DFT results

| Formula | Symmetry | System | Method | Remark | Specific surface energy [J/m2] | experimental value |
|---|---|---|---|---|---|---|
| (111)-oriented antifluorite Li2S surface | - | 9.9 Å film | PET-MAD-S 1.6+D3(BJ) (machine-learned potential) | - | 0.59 | - |
| (010)-oriented C54 TiSi2 surface | Fddd | 10.2 Å film | AM05 | doubtful: it includes the strain energy of another functional's geometry | 2.31 | - |
| (110)-oriented B2 CoFe surface | - | 7.9 Å film | r²SCAN | doubtful: it includes the strain energy of another functional's geometry | 2.68 | - |
| (11-20)-oriented wurtzite CdTe surface | P63mc | 7.0 Å film | PET-OMat-S (machine-learned potential) | - | 0.18 | - |
| (11-20)-oriented SnCSi6 surface | R3m | 7.5 Å film | GGA-PBEsol | - | 0.89 | - |
| (111)-oriented L12 Fe3Pd surface | - | 4.3 Å film | GGA-PBE | - | 1.82 | - |
| (110)-oriented zinc-blende ZnS surface | F-43m | 5.8 Å film | DFT-LDA | doubtful: it includes the strain energy of another functional's geometry | 0.66 | - |
| (110)-oriented anatase TiO2 surface | - | 6.7 Å film | r²SCAN | doubtful: it includes the strain energy of another functional's geometry | 1.54 | TiO2 (anatase, I41/amd): mean surface energy = 0.7 J/m² |
| MoFe2B4 | Immm | (001) surface, 6.3 Å film | GGA-PBEsol | - | 2.77 | - |
| (010)-oriented Sc2TiSiO7 surface | Cm | 4.4 Å film | SevenNet-0+D3(BJ) (machine-learned potential) | - | 1.60 | - |
| IrPtSi2 (iridium platinum silicide) | P21/m | (010)-oriented surface, 5.3 Å film | GGA-PBEsol | - | 2.12 | - |
| (111)-oriented face-centered cubic Ru surface | - | 8.8 Å film | GGA-PBE | - | 2.45 | - |
| (001)-oriented Mo surface | - | 6.3 Å film | GGA-PBE | - | 3.20 | Mo (bcc, Im-3m): mean surface energy = 2.2 J/m² |
| (110)-oriented ordered Hf0.5Ti0.5N surface | P4/mmm | 4.4 Å film | MACE-MPA-0 (machine-learned potential) | - | 1.37 | - |
| (11-20)-oriented Ga2GeTe surface | R3m | 4.2 Å film | MACE-MPA-0 (machine-learned potential) | - | 0.40 | - |
| Ba2N | R-3m | (11-20) surface, 5.9 Å film | r²SCAN | doubtful: it includes the strain energy of another functional's geometry | 0.38 | - |